formula	space group	case	method	remark	result
the gas-phase dissociative electron attachment e⁻ + c-C4H2F6 → C4HF6 (SMILES FC1(F)[CH]C(F)(F)C1(F)F) + H⁻	-	parent molecule: 1,1,2,2,3,3-hexafluorocyclobutane	ωB97M-V//ωB97X-D3(BJ)	not checked against measurements	0 K thermochemical limit for the reaction 3.66 eV
IGZO	R3m, No. 160	Al dopant on an In site (Al(In)), ordered model, neutral, 1e20 defects/cm³	PBEsol (partly with r2SCAN force constants) + T-matrix and Boltzmann transport	the same calculation in r2SCAN missed its lab check; the real, disordered material conducts heat much less well	avg. phonon-defect scattering rate (ΔM only, f = 0.5 THz) 0.0095 ns⁻¹; avg. phonon-defect scattering rate (ΔM only, f = 1 THz) 0.14 ns⁻¹; avg. phonon-defect scattering rate (ΔM only, f = 1.5 THz) 0.72 ns⁻¹; avg. phonon-defect scattering rate (ΔM only, f = 2 THz) 1.5 ns⁻¹; avg. phonon-defect scattering rate (ΔM only, f = 3 THz) 10 ns⁻¹; avg. phonon-defect scattering rate (ΔM only, f = 4 THz) 25 ns⁻¹
the gas-phase insertion WF6 + SiF2 → W(SiF3)F5	-	-	transition-state theory with Eckart tunneling on ωB97M-V//ωB97X-D3(BJ) (ωB97X-V for some structures)	this method missed its lab check on rates; may be far slower at low pressure	log10 of the fraction of collisions leading to reaction at 100 °C (high-pressure limit) -12.5; log10 of the fraction of collisions leading to reaction at 200 °C (high-pressure limit) -10.9; log10 of the fraction of collisions leading to reaction at 300 °C (high-pressure limit) -9.7; log10 of the fraction of collisions leading to reaction at 400 °C (high-pressure limit) -9.0
5-layer stack of WSe2 in AbA CaC AcA CaC AcA stacking	-	sites lettered from the bottom, anions in capitals	HSE06 on r2SCAN+rVV10 geometries	not checked against measurements	energy of the valence band top at the Gamma point measured from the vacuum level above -5.242 eV; share of the VBM partial charge density in layer 1 from the bottom 7 %; share of the VBM partial charge density in layer 2 from the bottom 28 %; share of the VBM partial charge density in layer 3 from the bottom 36 %; share of the VBM partial charge density in layer 4 from the bottom 24 %; share of the VBM partial charge density in layer 5 from the bottom 5 %